When NiAs-type MgTe is calculated with AMSET without the carriers' screening of phonons (r2SCAN's bands fitted to HSE06's, with spin-orbit coupling), the μe (AMSET, 900 K) is 26 cm² V⁻¹ s⁻¹, the AMSET-calculated power factor (PF) at 900 K, maximised over electron concentration is 10.1 μW/(cm K²), the thermoelectric power from AMSET for 10¹⁹ electrons/cm³ at 900 K is -337 uV/K, the zT_max (n-type, 900 K, assumed κ_lat) is 0.57, the electron mobility μe at 900 K along the second-highest-mobility axis (AMSET) is 23 cm² V⁻¹ s⁻¹ and the polar optical phonon scattering rate of electrons in the pure crystal at 900 K is 224.1 per ps.
When zinc-blende AlSb is calculated with a learned potential, quasi-harmonic to first order, on a structure that the potential relaxed and DFT didn't, the MLIP-predicted CLTE at room temperature, averaged over the three axes is 4.3 ppm/°C, the mean linear thermal expansion coefficient from 300 to 1000 K predicted by a machine-learning potential is 4.9 ppm/°C, the thermodynamic Grüneisen parameter at room temperature computed with a machine-learned interatomic potential is 0.58, the thermal pressure coefficient αK_T at room temperature (MLIP) is 0.75 MPa/K, the linear thermal expansion coefficient along the a axis at room temperature from a machine-learning potential is 4.3 ppm/°C and the linear thermal expansivity parallel to b at room temperature (machine-learned force field) is 4.3 ppm/°C. Experiment gives it a linear thermal expansion coefficient of 4 10⁻⁶/K (cubic), a Grüneisen parameter of 0.6 (high-temperature value, thermal expansion) and a linear thermal expansion coefficient of 4.2 10⁻⁶/K (sphalerite, 300 K).
We ran HSE06 hybrid DFT on As₂Te₂Se in P2₁/c and found that its theoretical lowest direct bandgap is 1.53 eV.
We ran Boltzmann equation in PET-MAD, on a structure that the potential relaxed and DFT didn't on TlAgS in Pbca (temperature: 300) and found that its phonon ⟨Γ/ω⟩ at room temperature (MLIP, BTE) is 11.50 %.